Simulation summary

the reaction Co(acac)3(g) + 1/2 H2(g) + 2 SiH4(g) → CoSi2(s) + 2 CH2CO(g) + 5 C2H4(g) + CO(g) + 3 H2O(g), acac: acetylacetonate / r2SCAN+rVV10//rev-vdW-DF2 (remark: this method missed its lab check, putting depositions too far uphill) / electronic energy change of the reaction, ΔE: 5.42 eV / reaction Gibbs energy at 200 °C with all gaseous species at partial pressures of 1 bar: -0.60 eV / reaction Gibbs energy at 300 °C with all gaseous species at partial pressures of 1 bar: -1.84 eV / reaction Gibbs energy at 400 °C with all gaseous species at partial pressures of 1 bar: -3.06 eV
reaction IrCp(CO)2(g) + AlI3(g) + 1/2 H2(g) → IrAl(s) + CpH(g) + 2 CO(g) + 3/2 I2(g) / RPBE//rev-vdW-DF2 (remark: this method missed its lab check, putting depositions too far uphill) / electronic energy change of the reaction, ΔE: 2.19 eV / reaction Gibbs energy at 200 °C with all gaseous species at partial pressures of 1 bar: 0.88 eV / reaction Gibbs energy at 300 °C with all gaseous species at partial pressures of 1 bar: 0.62 eV / reaction Gibbs energy at 400 °C with all gaseous species at partial pressures of 1 bar: 0.37 eV
reaction Ir(CH2CHCHCH2)Cp(g) + 30/13 H2O(g) → Ir(s) + 10/13 CpH(g) + CH2CHCHCH2(g) + 15/13 CO2(g) + 5/2 H2(g) / r2SCAN+rVV10//rev-vdW-DF2 (remark: this method missed its lab check, putting depositions too far uphill) / electronic energy change of the reaction, ΔE: 0.58 eV / reaction Gibbs energy at 200 °C with all gaseous species at partial pressures of 1 bar: -1.26 eV / reaction Gibbs energy at 300 °C with all gaseous species at partial pressures of 1 bar: -1.54 eV / reaction Gibbs energy at 400 °C with all gaseous species at partial pressures of 1 bar: -1.83 eV
the reaction Mo((CH3)3CN)2Cl2(g) + chd(g) → Mo(s) + C6H6(g) + 2 CH3C(CH3)NH(g) + C2H4(g) + 2 HCl(g), chd: 1,3-cyclohexadiene / RPBE//rev-vdW-DF2 (remark: this method missed its lab check, putting depositions too far uphill) / electronic energy change of the reaction, ΔE: 2.29 eV / reaction Gibbs energy at 200 °C with all gaseous species at partial pressures of 1 bar: -1.01 eV / reaction Gibbs energy at 300 °C with all gaseous species at partial pressures of 1 bar: -1.61 eV / reaction Gibbs energy at 400 °C with all gaseous species at partial pressures of 1 bar: -2.21 eV
reaction 13/6 TaSi2(s) + Ta(CH3O)5(g) → 5/2 SiO2(s) + 11/6 SiC(s) + 19/6 TaC(s) + 15/2 H2(g) / optB88-vdW//rev-vdW-DF2 (remark: this method missed its lab check, putting depositions too far uphill) / electronic energy change of the reaction, ΔE: -9.83 eV / reaction Gibbs energy at 200 °C with all gaseous species at partial pressures of 1 bar: -14.10 eV / reaction Gibbs energy at 300 °C with all gaseous species at partial pressures of 1 bar: -14.65 eV / reaction Gibbs energy at 400 °C with all gaseous species at partial pressures of 1 bar: -15.23 eV
reaction 5 MoO2Cl2(g) + 22 SiHCl3(g) → Mo5Si3(s) + 19 SiCl4(g) + H2(g) + 10 H2O(g) / RPBE//rev-vdW-DF2 (remark: this method missed its lab check, putting depositions too far uphill) / electronic energy change of the reaction, ΔE: -4.52 eV / reaction Gibbs energy at 200 °C with all gaseous species at partial pressures of 1 bar: -3.00 eV / reaction Gibbs energy at 300 °C with all gaseous species at partial pressures of 1 bar: -2.97 eV / reaction Gibbs energy at 400 °C with all gaseous species at partial pressures of 1 bar: -2.93 eV
the reaction Mo(PF3)6(g) + 2 SiH4(g) → MoSi2(s) + 6 PF3(g) + 4 H2(g) / rev-vdW-DF2 (remark: this method missed its lab check, putting depositions too far uphill) / electronic energy change of the reaction, ΔE: 1.24 eV / reaction Gibbs energy at 200 °C with all gaseous species at partial pressures of 1 bar: -4.14 eV / reaction Gibbs energy at 300 °C with all gaseous species at partial pressures of 1 bar: -5.15 eV / reaction Gibbs energy at 400 °C with all gaseous species at partial pressures of 1 bar: -6.15 eV
reaction NiCp(NO)(g) + 3 SiH2I2(g) → NiSi2(s) + SiI2(g) + 2 C2H2(g) + CO(g) + NH3(g) + 4 HI(g) / r2SCAN+rVV10//rev-vdW-DF2 (remark: this method missed its lab check, putting depositions too far uphill) / electronic energy change of the reaction, ΔE: 5.46 eV / reaction Gibbs energy at 200 °C with all gaseous species at partial pressures of 1 bar: 1.74 eV / reaction Gibbs energy at 300 °C with all gaseous species at partial pressures of 1 bar: 1.02 eV / reaction Gibbs energy at 400 °C with all gaseous species at partial pressures of 1 bar: 0.30 eV
reaction Ru(Me-amd)2(CO)2(g) → Ru(s) + 2 C2H4(g) + 4 HCN(g) + 2 CO(g) + 3 H2(g), Me-amd: N,N'-dimethylacetamidinate / rev-vdW-DF2 (remark: this method missed its lab check, putting depositions too far uphill) / electronic energy change of the reaction, ΔE: 9.91 eV / reaction Gibbs energy at 200 °C with all gaseous species at partial pressures of 1 bar: 1.81 eV / reaction Gibbs energy at 300 °C with all gaseous species at partial pressures of 1 bar: 0.38 eV / reaction Gibbs energy at 400 °C with all gaseous species at partial pressures of 1 bar: -1.04 eV
reaction Pt(acac)2(g) + 2 SiH3Cl(g) → PtSi(s) + 2 CH3C(O)CHCCH2(g) + SiCl2(g) + 2 H2(g) + 2 H2O(g), acac: acetylacetonate / r2SCAN+rVV10//rev-vdW-DF2 (remark: this method missed its lab check, putting depositions too far uphill) / electronic energy change of the reaction, ΔE: 2.60 eV / reaction Gibbs energy at 200 °C with all gaseous species at partial pressures of 1 bar: -0.72 eV / reaction Gibbs energy at 300 °C with all gaseous species at partial pressures of 1 bar: -1.37 eV / reaction Gibbs energy at 400 °C with all gaseous species at partial pressures of 1 bar: -2.01 eV
reaction 74/7 Ni2Si(s) + Ni(tmeda)Cl2(g) → 5/7 Ni31Si12(s) + 1/2 Si3N4(s) + 2 C(s) + 1/2 SiCl4(g) + 4 CH4(g), tmeda: tetramethylethylenediamine / optB88-vdW//rev-vdW-DF2 (remark: this method missed its lab check, putting depositions too far uphill) / electronic energy change of the reaction, ΔE: -5.32 eV / reaction Gibbs energy at 200 °C with all gaseous species at partial pressures of 1 bar: -8.06 eV / reaction Gibbs energy at 300 °C with all gaseous species at partial pressures of 1 bar: -8.54 eV / reaction Gibbs energy at 400 °C with all gaseous species at partial pressures of 1 bar: -9.01 eV
reaction 3/2 NiAl(s) + Ni(EtCp)2(g) → 1/2 Ni5Al3(s) + 19/2 C(s) + 9/2 CH4(g) / rev-vdW-DF2 (remark: this method missed its lab check, putting depositions too far uphill) / electronic energy change of the reaction, ΔE: -6.07 eV / reaction Gibbs energy at 200 °C with all gaseous species at partial pressures of 1 bar: -8.10 eV / reaction Gibbs energy at 300 °C with all gaseous species at partial pressures of 1 bar: -8.47 eV / reaction Gibbs energy at 400 °C with all gaseous species at partial pressures of 1 bar: -8.82 eV